PBEsol on rescaled r2SCAN geometries gives a free-standing 1.35 nm diameter [100] nanowire of Cu (Fm-3m) (45 atoms per repeat) an electronic density of states at the Fermi energy, N(EF) of 0.290 states/(eV atom).
RPBE on rescaled PBEsol geometries gives a freestanding [110]-oriented nanowire, 0.98 nm in diameter, of Pt (Fm3̄m, No. 225) (14 atoms per unit cell) an electronic density of states at the Fermi energy, N(EF) of 1.42 states/(eV atom).
LDA on PBEsol geometries gives carbon atoms inserted at random interstitial positions in Ta (Im3̄m, No. 229) (defect-to-lattice-site ratio 6.0:100) an electronic density of states at the Fermi energy, N(EF) of 1.1 states/(eV atom).
LDA on PBEsol geometries gives randomly located nitrogen vacancy defects (V_N) in TaN (Fm3̄m, No. 225) (6% of N sites, equivalent to 2.9 per 100 total lattice sites) (remark: the perfect host distorts too) an electronic density of states at the Fermi energy, N(EF) of 0.33 states/(eV atom).
PBEsol on rescaled r2SCAN geometries predicts that a freestanding [110]-oriented nanowire, 0.44 nm in diameter, of Rh (Fm3̄m, No. 225) (3 atoms per unit cell) (remark: the relaxation wasn't fully converged) has an electronic density of states at the Fermi energy, N(EF) of 2.67 states/(eV atom).
PBEsol + non-self-consistent spin-orbit coupling on rescaled r2SCAN geometries gives a free-standing 1.75 nm thick (100) film of CoSi (P213) (32 atomic layers, both faces Co/Si-terminated and cut 0.87 Å above the next Co/Si layer) (remark: functionals differ widely on its moments) an electronic density of states at the Fermi energy, N(EF) of 0.460 states/(eV atom).
LDA on PBEsol geometries predicts that random substitution of silicon by nickel in Ni₂Si (Pnma, No. 62) (36% of Si sites, equivalent to 12.0 per 100 total lattice sites) (remark: a cell changed shape, which a film might not allow) has an electronic density of states at the Fermi energy, N(EF) of 0.83 states/(eV atom).
r2SCAN on PBEsol geometries gives random substitution of nitrogen by chlorine in W₂N (I4₁/amd, No. 141) (36% of N sites, equivalent to 12.0 per 100 total lattice sites) (remark: the lattice partly rebuilt itself on relaxing; a cell changed shape, which a film might not allow; not fully relaxed) an electronic density of states at the Fermi energy, N(EF) of 0.44 states/(eV atom).
PBEsol on rescaled r2SCAN geometries gives a free-standing 0.42 nm thick (110) film of IrAl (Pm-3m) (2 atomic layers) an electronic density of states at the Fermi energy, N(EF) of 0.682 states/(eV atom).
PBEsol on rescaled r2SCAN geometries gives a free-standing (001) nanofilm (thickness 0.64 nm) of TiSi₂ (Fddd, No. 70) (3-atomic-layer slab with an ordered overlayer of 5.1 F atoms per nm² adsorbed on its upper surface, axes chosen so that a < b < c) (remark: functionals differ widely on its moments) an electronic density of states D(EF) per atom of the conducting material of 0.703 states/(eV atom).
RPBE on rescaled r2SCAN geometries predicts that a free-standing (111) nanofilm (thickness 1.84 nm) of CoSi₂ (Fm3̄m, No. 225) (18-atomic-layer slab, Si-terminated on both sides, unrelaxed spacing of 0.77 Å to the subsurface Co layer) has an electronic density of states at the Fermi energy, N(EF) of 0.543 states/(eV atom).
PBEsol on rescaled r2SCAN geometries predicts that a free-standing 2.34 nm thick (010) film of NiSi (Pnma) (14 atomic layers) has an electronic density of states at the Fermi energy, N(EF) of 0.283 states/(eV atom).
RPBE on rescaled r2SCAN geometries predicts that a freestanding [111]-oriented nanowire, 1.68 nm in diameter, of ScAl₃ (Pm3̄m, No. 221) (92 atoms per unit cell, composition Al₆₉Sc₂₃) has an electronic density of states at the Fermi energy, N(EF) of 0.497 states/(eV atom).
r2SCAN on PBEsol geometries gives random substitution of carbon by hydrogen in WC (P6̄m2, No. 187) (12% of C sites, equivalent to 5.9 per 100 total lattice sites) an electronic density of states at the Fermi energy, N(EF) of 0.25 states/(eV atom).
DFT (PBEsol) gives randomly placed Si atoms on Ti sites in TiN (Fm-3m) (2.9 per 100 lattice sites, or 6% of the Ti sites) an electronic density of states at the Fermi energy, N(EF) of 0.39 states/(eV atom).
LDA on PBEsol geometries predicts that randomly placed interstitial N atoms in CuAl2 (I4/mcm) (2.9 per 100 lattice sites) has an electronic density of states at the Fermi energy, N(EF) of 0.32 states/(eV atom).